According to PBE+D3(BJ), a neutral hydrogen interstitial defect in trigonal elemental selenium (Se) (P3₁21) (supercell of 27 atoms) has a max. displacement of host atoms of 0.306 Å.
According to GGA-PBE, substitutional fluorine on the oxygen site in rutile-type iridium(IV) oxide (1/16 substitution) has a near-Fermi-level density of states (DOS, window half-width ≈ 0.4 eV) of 0.488 states/eV per atom.
At the GGA-PBEsol level, a (100)-oriented surface of C54 titanium disilicide (Fddd) (slab thickness = 3.6 Å) shows a surface formation energy of 2.18 J m⁻².
According to PBE+D3(BJ), a neutral Te-on-Pb antisite in PbZnSeTe (R3m) (28-atom cell, from the pure elements) has an E_form of 1.21 eV.